| compound | case | method | remark | initial-state O 1s core-level binding energy shift relative to the O average in the defect-free film [eV] | initial-state O 1s core-level binding energy shift relative to the same atom in the defect-free structure [eV] |
|---|---|---|---|---|---|
| amorphous phase of In-Ga-Zn-O with 1:3:2 cation stoichiometry | O atom (bonded to 1 In and 3 Ga; 1.83 Å from the defect) at an O vacancy (charge +2; the missing O was bonded to 1 In and 2 Ga; nearest metals In at 2.2 Å, Ga at 2.4 Å, Ga at 2.8 Å, Ga at 2.9 Å and Zn at 3.0 Å) | DFT-r2SCAN | not checked against measurements; a learned potential made the glass; without the cell's charged background, about 0.2 eV higher per unit of positive charge; with the core hole its sign may differ | 0.28 | 0.24 |